Computed values

| compound | symmetry | functional | formation energy per atom [eV/atom] |
|---|---|---|---|
| Mg6ScY3 | P21/m | r²SCAN | -0.1 |
| CeK2S4Tl | P2/m | r2SCAN+rVV10 | -1.4 |
| Ti5As2S | Pbam | r²SCAN | -1.1 |
| Al5HfRh2 | I4/mmm | r²SCAN | -0.8 |
| CrH4K | P-1 | r²SCAN | -0.2 |
| CoNi2Rh9 | P4/mmm | r²SCAN | 0.0 |
| C13H11CuNO4 | Cc | r2SCAN+rVV10 | -0.3 |
| CdI4K2 | P21/m | r2SCAN+rVV10 | -1.3 |
| YSe3 | C2 | r2SCAN+rVV10 | -1.3 |
| Li2Mg2O12S3 | Pbcn | r²SCAN | -2.1 |
| C6ScTa5 | C2/m | r²SCAN | -0.8 |
| Sc3RuIn | Fmmm | r²SCAN | -0.5 |
| MoSe4Te2V2 | P3m1 | r2SCAN+rVV10 | -0.6 |
| CoGd3Ge2 | Pnma | r²SCAN | -0.7 |
| GaNiTi | P-62m | r²SCAN | -0.6 |
| AuGaNb | P21/m | r²SCAN | -0.3 |
| CaIr | P63/mmc | r²SCAN | -0.4 |
| Ba6NpO8 | Fm-3m | r2SCAN+U | -3.0 |
| B2Ga2K2O7 | P321 | r²SCAN | -2.3 |
| RbTlSnI4 | I4mm | r2SCAN+rVV10 | -0.8 |
| CeAg2CuCl8 | P-1 | r2SCAN+rVV10 | -1.3 |
| AlAuZn | Fddd | r²SCAN | -0.3 |
| Au3InSr2 | Fmmm | r²SCAN | -0.7 |
| Cr2Mg2O7 | P-1 | r2SCAN+U | -2.3 |
| LaLiTe2 | Pmmn | r2SCAN+rVV10 | -1.6 |
| HgK2Sb2Sn | P3m1 | r2SCAN+rVV10 | -0.4 |
| F9Li4V2 | P-3c1 | r2SCAN+U | -3.1 |
| Cr3Ir | Pm-3n | r²SCAN | 0.0 |
| Cu6F11MgO | P1 | r²SCAN | -1.9 |
| Co10Ge5Mn4V | R-3m | r²SCAN | -0.3 |
| In4Sn | C2/m | r²SCAN | 0.0 |
| Ba2GaPPt6 | R-3m | r²SCAN | -0.9 |